Calculated properties

RuPt₆Pd (space group P4/mmm, #123) by HISS => electronic DOS in a window of about ±0.4 eV centered on the Fermi energy 0.832 states/eV per atom
BaCu₄P₂ (space group R-3m, #166), substitutional Zn impurity at the Cu site (6-fold site), on 1 of 16 sublattice sites by r2SCAN => electronic DOS in a window of about ±0.4 eV centered on the Fermi energy 0.226 states/eV per atom
Pt₅Al₃ (space group Pbam, #55) by TM => electronic DOS in a window of about ±0.4 eV centered on the Fermi energy 0.292 states/eV per atom
Ti₃Cu₂Al (space group P4/mmm, #123), neutral Ti on the Al site, periodic cell with 24 atoms by TPSS => electronic DOS in a window of about ±0.4 eV centered on the Fermi energy 1.151 states/eV per atom
Co₃PtPd₂ (space group P3m1, #156) by LDA (VWN) => electronic DOS in a window of about ±0.4 eV centered on the Fermi energy 1.173 states/eV per atom, spin polarization P close to the Fermi level -57.60 %, maximum atom-resolved spin moment 1.935 Bohr magnetons
Nb5Si3 (space group Fmmm), Mg substituting for Si (9-fold site), 1 in 12 by r2SCAN => electronic DOS in a window of about ±0.4 eV centered on the Fermi energy 0.356 states/eV per atom
Pd₃Al (space group I4/mcm, #140) by r2SCAN => electronic DOS in a window of about ±0.4 eV centered on the Fermi energy 0.519 states/eV per atom
Mg₄Ta₃MnN₈ (space group R-3m, #166) by BEEF-vdW => electronic DOS in a window of about ±0.4 eV centered on the Fermi energy 0.308 states/eV per atom, spin polarization P close to the Fermi level 24.29 %, maximum atom-resolved spin moment 3.737 Bohr magnetons